{"formula": "ferroelectric TaLiO₃", "measured": "electronic permittivity 4.527 (single crystal, along c, 300 K, polarized infrared reflectivity)", "xc": "r²SCAN", "electronic dielectric constant": 4.62, "lowest optical phonon frequency at Γ [1/cm]": 145, "frequency of the highest optical mode at the Γ point (LO–TO splitting included) [1/cm]": 917}
{"formula": "CuGaSeS", "sg": "Cc", "xc": "r2SCAN+rVV10", "ρ [g cm⁻³]": 5.10, "signed distance to the hull of all other phases (positive above) [meV per atom]": 4, "crystal binding energy relative to isolated atoms [eV per atom]": 3.87}
{"formula": "Ga₂MgS₄", "sg": "I4̄", "case": "temperature: 300", "xc": "r2SCAN+rVV10", "r2SCAN-BTE phonon thermal conductivity at room temperature, maximised over all directions [W/(m·K)]": 13.00, "r2SCAN-BTE orientationally averaged lattice thermal conductivity at room temperature in the isotopically pure limit [W/(m·K)]": 10.34, "r2SCAN BTE 4ph share of heat-carrying phonon scattering at room temperature [%]": 7.0, "thermal-conductivity-weighted median phonon mean free path at room temperature from r2SCAN BTE calculations [nm]": 85.4, "κ_ph,a (300 K, r2SCAN BTE) [W/(m·K)]": 8.76, "b-axis lattice thermal conductivity at room temperature from the Boltzmann transport equation with r2SCAN [W/(m·K)]": 8.76}
{"formula": "Bi₂Si₂O₇", "sg": "C2/m", "xc": "r2SCANh", "electronic dielectric constant": 3.83, "lowest optical phonon frequency at Γ [1/cm]": 60, "frequency of the highest optical mode at the Γ point (LO–TO splitting included) [1/cm]": 1118}
{"formula": "Al₂ZnGeN₄", "sg": "I4̄2m", "xc": "G0W0@r2SCAN (with r2SCAN's spin-orbit coupling added)", "theoretical direct QP gap (G₀W₀+SOC) [eV]": 4.67, "theoretical E_g,dir − E_g (G0W0+SOC) [eV]": 0.02}
{"formula": "Cd₃Te₂Se", "sg": "Cc", "xc": "an independent-particle absorption spectrum (r2SCAN, shifted to HSE06's gap)", "theoretical optical absorption edge minus bandgap [eV]": 0.06, "birefringence (λ = 589 nm)": 0.019, "index of refraction at 589 nm": 2.89}
{"formula": "MoTa₄C₄", "sg": "P3m1", "xc": "r²SCAN", "formation energy per atom [eV per atom]": -0.6}
{"formula": "Ga₃Ta₅B", "sg": "P6₃/mcm", "xc": "r²SCAN", "atomic volume [Å³/atom]": 15}